Simulation summary

| Compound | Space group | Method | Result |
|---|---|---|---|
| Rh$_{2}$VIn | P4/mmm, No. 123 | r2SCAN + SOC | magnetic anisotropy constant K 0.099 MJ/m³; magneto-crystalline anisotropy energy E$_{MCA}$ 0.037 meV per magnetic atom |
| Mn$_{3}$Co$_{3}$Ga$_{2}$ | Pmmm, No. 47 | r2SCAN + SOC | magnetic anisotropy constant K 0.15 MJ/m³; magneto-crystalline anisotropy energy E$_{MCA}$ 0.016 meV per magnetic atom; magnetocrystalline anisotropy field μ₀H_A 0.22 T; κ (magnetic hardness) 0.25; upper limit of the energy product 269 kJ/m³ |